Calculated properties

At the r²SCAN+rVV10 level, Zr$_{7}$Te$_{5}$ (C2/m) shows a formation enthalpy of -0.87 eV/atom.